With rev-vdW-DF2, we obtain for Si2H6 adsorbed on bare CoSi2(111), ending in a Si-Co-Si trilayer (coverage 0.91 per nm², reacted: split into SiH3 (on Co) and SiH3 (on Co and Si), 1 Si-Si bond opened) (remark: not checked against measurements; other products may be lower) a reactive adsorption energy from the gas (negative if exothermic) of -1.95 eV.
Calculations on t-phase HfO₂ (P42/nmc) with 9.38% Ni (cation-site basis) and 4.69% compensating O vacancies (O-site basis) (stress-free, one quasi-random Hf29Ni3O61 cell) with r2SCAN meta-GGA (remark: the same calculation in r2SCAN+rVV10 missed its lab check; the tetragonal cell is distorted, and is tetragonal only on average) yield a mean static permittivity (at fixed strain) of 22.4, a lowest principal static permittivity (at fixed strain) of 21.2, a middle principal static permittivity (at fixed strain) of 22.9 and a highest principal static permittivity (at fixed strain) of 23.3.
Calculations on delta-Ni₅Ga₃ (with the a axis shorter than b) with RPBE (remark: not checked against measurements) yield a squared Drude plasma energy (along a) of 18.0 eV², a squared Drude plasma energy (along b) of 12.5 eV² and a squared Drude plasma energy (along c) of 14.1 eV².
Calculations on an ordered monolayer of the thiol C10H5F17S (R-SH → RS* + H*, R = 1H,1H,2H,2H-perfluorodecyl, H* on a surface anion) on bare monoclinic HfO₂(1̄11) substrate (3.44 molecules per nm², 3 per cell) with BEEF-vdW on rev-vdW-DF2 geometries (remark: this kind of calculation missed its lab check; such changes were mostly too negative; protons moved, so the layer isn't quite the equation's product) yield a change in work function on coating (the step in the vacuum level, with no band bending) of 0.15 eV.
Calculations on an O atom (bonded to 2 In, 1 Ga and 1 Zn; 2.81 Å from the defect) at interstitial H (charge +1; as a hydroxyl; nearest metals Ga at 2.5 Å, In at 2.7 Å, In at 2.8 Å, Ga at 3.1 Å and In at 3.1 Å) in amorphous InGaZnO₄ (a-InGaZnO₄) with LAK on r2SCAN geometries (remark: such values missed their lab check; a learned potential made the glass) yield a quadrupole coupling C_Q of ¹⁷O of 2.12 MHz.
Calculations on the reaction O-H* + MoO2Cl2 → O-MoO2Cl* + HCl at a full inhibitor layer of acetic acid (bound by AcOH + OH* → C2H3O2* + H2O; 3.4 per nm²), less one molecule per cell, on OH-terminated amorphous SiO₂ (4.1 OH nm⁻²) (1.45 nm² cell) with r2SCAN+rVV10 (remark: not checked against measurements; one patch of a glass that a learned potential made; the slab has a lower form) yield a reaction energy (from the separated reactants to the adsorbed products) of -0.35 eV.
Calculations on the gas-phase reaction SiMe3(OtBu) → SiMe3 + OtBu with ωB97M(2)//PBE0-D3(BJ) (remark: not checked against measurements) yield a bond dissociation enthalpy at 298 K of 496.4 kJ/mol.
Calculations on a bilayer of H-MoSTe (Te-Mo-S from the bottom) on WSe2 with its upper layer shifted 5/12 of the cell's long diagonal from AbA AcA stacking (sites lettered from the bottom, anions in capitals, strained to a common lattice, AbA BaB is at 1/3) with r2SCAN+rVV10 (remark: not checked against measurements) yield an energy relative to AbA BaB stacking of 12.18 meV per unit cell, an interlayer spacing between the facing atomic planes of 3.519 Å and an electrostatic potential step (vacuum above minus below) of -1457.3 mV.
Calculations on the reaction Ge (second layer) + Si (top layer) → Ge (top layer) + Si (second layer) (direct exchange between the top two layers; the two bonded atoms swap places directly, with no adatom or vacancy to help) on clean Si(001)-(2×1) under −3.0% biaxial strain (2.22 nm² cell) with HSE06-D3(BJ)//r2SCAN+rVV10 (remark: not checked against measurements; a bare dimer is flat rather than buckled in some state; its electronic state is in doubt) yield a reaction energy of -0.36 eV.
With r2SCAN-D4//ωB97X-D3(BJ), we obtain for the gas-phase dissociative ionization e⁻ + RhCp(C4H6) → Rh(C4H6)⁺ + Cp + 2 e⁻ (ligand: butadiene) (remark: not checked against measurements) a thermochemical threshold energy at 0 K of 10.57 eV.
With PBE0-D3(BJ)//ωB97X-D3(BJ), we obtain for gaseous PdOBr (name: bromooxopalladium) (remark: not checked against measurements; a ground state's spin is unsure) an adiabatic ionization energy of 10.03 eV.
With transition-state theory on r2SCAN+rVV10, we obtain for one N2 molecule in 7 at.% F-doped silica glass (SiOF) modeled as Si₃₆F₈O₆₈ (at one cell's bottleneck, in a ring of 8 Si and 8 O atoms, centred 2.42 Å from the nearest atom of the undisturbed glass, closest contact N to O 2.73 Å) (remark: not checked against measurements; the glass is a bond-switching model; uncertain by an order of magnitude or more; a real film may be far more permeable) a log10 of the permeability in mol/(m s Pa) (that cell's, dilute gas, 25 °C) of -20.4, a log10 of the permeability in mol/(m s Pa) (that cell's, dilute gas, 200 °C) of -18.3, a log10 of the permeability in mol/(m s Pa) (that cell's, dilute gas, 400 °C) of -17.2 and a log10 of the permeability in mol/(m s Pa) (that cell's, dilute gas, 900 °C) of -15.9.
With HSE06 + transition-state theory with a kT/h prefactor, we obtain for an O dangling bond (backed by one Si) near the interface of SiO2 on Si0.75Ge0.25(001) strained to Si (5.3 Å into the amorphous SiO2 from interface 1, total charge 0, reaction: O-H + H′2 → O-H′ + HH′) (remark: one path at one site in one model; the reactants have a lower arrangement; this method missed its lab check) a log10 of the zero-point-corrected forward rate per second (at 125 °C) of -21.7 and a log10 of the zero-point-corrected forward rate per second (at 400 °C) of -7.3.
Calculations on the reaction Hf(NMe2)4 → C8H23HfN4* + H* (by C-H scission; Hf(NMe2)4 = tetrakis(dimethylamido)hafnium) at a full inhibitor layer of thiophene (bound by thiophene → C4H3S* + ½ H2; 4.7 per nm²), less one molecule per cell, on bare Cu(111) (1.48 nm² cell, gas at 10 Pa) with transition-state theory on optB88-vdW//r2SCAN+rVV10 (remark: not checked against measurements; a product has no bond to the surface, and might desorb; assumes that the H is carried off; with estimated vibrations) yield a log10 of the net rate per site in s⁻¹, ignoring competing reactions (150 °C) of -8.8, a log10 of the net rate per site in s⁻¹, ignoring competing reactions (250 °C) of -8.2 and a log10 of the net rate per site in s⁻¹, ignoring competing reactions (350 °C) of -7.7.
Calculations on the gas-phase dissociation NbOCl3⁻ → NbOCl2⁻ + Cl with ωB97M-V//ωB97X-D3(BJ) (remark: not checked against measurements; a ground state's spin is unsure) yield a dissociation energy at 0 K of 4.57 eV.
Calculations on the removal of one surface atom as Ti(g) on TiN(111), with a full layer of O in the places of the next N, after adsorbing 9.7 Cl per nm² (0.93 nm² cell) with r2SCAN+rVV10 (remark: not checked against measurements; a rebuilt layer, which a real surface needn't reach; an upper bound) yield a removal energy (at the easiest site found, with any ligands taken from the surface) of 12.97 eV.